At the r²SCAN level, a F interstitial defect neighboring Si substituting for Hf in monoclinic HfO$_2$ [P2$_1$/c] (charge state -1) shows an avg. Bader charge (3 O sites, 2.0 Å from defect center) of -1.50 e, a Bader charge of one O atom 2.6 Å from the defect center of -1.29 e, an avg. Bader charge (3 O sites, 2.7 Å from defect center) of -1.27 e, an avg. Bader charge (2 Hf sites, 3.4 Å from defect center) of 2.63 e, an avg. Bader charge (2 Hf sites, 3.5 Å from defect center) of 2.66 e and a Bader charge of one Hf atom 3.7 Å from the defect center of 2.65 e.
According to r2SCAN on r2SCAN+rVV10 geometries, a surface O atom (bonded to 2 Si; level with the surface's top heavy atom; one of 4 alike) of α-cristobalite SiO2(101) with 4.9 Si-H per nm² has a ground-state Bader charge of O of -1.62 e and a Bader charge of O with the core hole (hole charge included) of -0.89 e.
According to r²SCAN, Si substituting for Zr in monoclinic ZrO$_2$ [P2$_1$/c] (charge 0, atom: O with 1 Si at 1.64 Å and 2 Zr at 2.18 to 2.23 Å, 1.6 Å from the defect) has a ground-state Bader charge of O of -1.50 e and a defect-induced change in the Bader charge on oxygen of -0.20 e.
According to r²SCAN, Te substituting for O in bixbyite In$_2$O$_3$ (charge 0, atom: O with 4 In at 2.07 to 2.25 Å, 4.4 Å from the defect) has a ground-state Bader charge of O of -1.27 e and a defect-induced change in the Bader charge on oxygen of 0.02 e.
According to r2SCAN on r2SCAN+rVV10 geometries, a surface O atom (bonded to Ga, and to B of the adsorbate; 0.5 Å above the adsorbate-free surface's top heavy atom) beside reacted BCl3 (split into BCl2 (on O and Zn) and Cl (on Ga)) on clean amorphous InGaZnO$_4$ surface (surface concentration Γ = 0.86 nm⁻²) (remark: one small patch, and a learned potential made the glass; other products may be lower) has a ground-state Bader charge of O of -1.45 e and a Bader charge of O with the core hole (hole charge included) of -0.84 e.
At the r2SCAN on r2SCAN+rVV10 geometries level, an O atom (bonded to C and Si; one of 3 alike) of intact adsorbed Si(OEt)4 on bare α-Al$_2$O$_3$ (0001) substrate (surface concentration Γ = 0.73 nm⁻²) shows a ground-state Bader charge of O of -1.39 e, a Bader charge of O with the core hole (hole charge included) of -0.78 e, a number of electrons gained by the adsorbate on core-hole formation from Bader analysis, which overestimates the charge transfer of 0.09 and a max–min spread in initial-state O 1s chemical shifts among like atoms of 0.09 eV.
According to r2SCAN on r2SCAN+rVV10 geometries, an O atom (bonded to H and O) of intact adsorbed H2O2 on bare Ir(111) (coverage 0.98 per nm²) (remark: at best metastable, as a reacted form is lower) has a ground-state Bader charge of O of -0.57 e, a Bader charge of O with the core hole (hole charge included) of -0.50 e and a number of electrons gained by the adsorbate on core-hole formation from Bader analysis, which overestimates the charge transfer of 0.80.
At the r²SCAN level, a La monovacancy neighboring N substituting for O in hexagonal La$_2$O$_3$ [P$\bar{3}$m1] (charge +2, on the O site with 4 La at 2.37 to 2.45 Å, atom: O with 1 N at 1.26 Å and 3 La at 2.80 to 2.88 Å, 1.3 Å from the defect) shows a ground-state Bader charge of O of -0.70 e.